the aqueous cleavage of the Si-O bond of SiH3-OSiH3 (a cluster model of hydrogen silsesquioxane) by OH⁻ (3 further explicit waters, etchant at 1 mol/L, associative path) was studied in PBE0-D3(BJ)/SMD//B3LYP-D4 (remark: this method missed its lab check), where its free energy of the pre-reaction complex with respect to the isolated reactants at 25 °C equals 37.1 kJ mol⁻¹, its Gibbs free energy change for forming the intermediate adduct from the separated reactants at 25 °C equals 8.5 kJ mol⁻¹, its Gibbs free energy of TS2 (Si–O bond cleavage) relative to the separated reactants at 25 °C equals 24.2 kJ mol⁻¹ and its G_rel of the product complex (25 °C, reference: infinitely separated reactants) equals -8.5 kJ mol⁻¹.
Within LC-ωPBE-D3(BJ)/SMD//B3LYP-D4, Si–C bond cleavage by aqueous HF2⁻ in the low-k organosilicate cluster model SiF3-CH3 (with 6 extra explicit water molecules and 1 M etchant, via an associative route) (remark: this method missed its lab check) is found to have a free energy of the pre-reaction complex with respect to the isolated reactants at 25 °C of 34.3 kJ mol⁻¹, a relative Gibbs energy of intermediate 1 (adduct, 25 °C, separated reactants = 0) of 7.9 kJ mol⁻¹, a Gibbs free energy of TS2 (Si–F bond formation with H transfer) relative to the separated reactants at 25 °C of 37.9 kJ mol⁻¹, a Gibbs free energy change from the separated reactants to the second intermediate, an adduct, at 25 °C of 26.7 kJ mol⁻¹, a Gibbs energy of the third transition state relative to the separated reactants (Si-C breaks and H transfer, 25 °C) of 116.3 kJ/mol and a G_rel of the product complex (25 °C, reference: infinitely separated reactants) of -88.0 kJ mol⁻¹.
Within LC-ωPBE-D3(BJ)/SMD//B3LYP-D4, the reaction of TaO(OH)2–OTaO(OH)2 (model compound for Ta2O5) with HF and the H3O⁺ ion that cleaves the Ta–O linkage in water (via initial addition of the incoming ligand to the metal, 1 M etchant as a preformed complex, 3 added explicit waters) (remark: this method missed its lab check; includes the metal's uptake of water; the metal may hold too few waters; forms with a further bridge, which can be much lower, were left out) is found to have a free energy of the pre-reaction complex with respect to the isolated reactants at 25 °C of -93.8 kJ mol⁻¹, a Gibbs energy of activation Δ‡G for TS1 measured from the isolated reactants (formation of the Ta-F bond, 25 °C) of -76.8 kJ mol⁻¹, a free-energy difference at 25 °C (first intermediate, with the bond intact and a non-water entering group attached to the metal, minus separated reactants) of -161.3 kJ mol⁻¹, a ΔG(TS2, 2 H transfers) vs. separated reactants at 25 °C of -115.2 kJ mol⁻¹, a relative Gibbs energy ΔG of INT2 (bond uncleaved, incoming non-water group bound to the metal, 25 °C, separated reactants as zero) of -131.1 kJ mol⁻¹ and a ΔG(TS3, Ta–O cleavage) vs. separated reactants at 25 °C of -88.8 kJ mol⁻¹.
the reaction in water in which H2O2, acting with the H3O⁺ cation, oxidizes the Si–Ge bond of Si(GeH3)(OH)2-GeH3 (a molecular model of SiGe) (multi-step oxidation pathway, 3 extra explicit waters, 1 mol L⁻¹ pre-associated etchant) was studied in ωB97M-V/SMD//B3LYP-D4 (remark: this method missed its lab check), where its free energy of the pre-reaction complex with respect to the isolated reactants at 25 °C equals 7.6 kJ mol⁻¹, its G_rel of the 1st TS (Si–O formation with 2-fold H transfer, 25 °C, separated reactants as reference) equals 53.7 kJ mol⁻¹, its Gibbs free energy change for forming the intermediate adduct from the separated reactants at 25 °C equals 48.7 kJ mol⁻¹, its relative Gibbs energy of TS2 at 25 °C (forming Ge–O, breaking Si–Ge and O–O, transferring H, separated reactants = 0) equals 79.9 kJ mol⁻¹ and its G_rel of the product complex (25 °C, reference: infinitely separated reactants) equals -467.7 kJ mol⁻¹.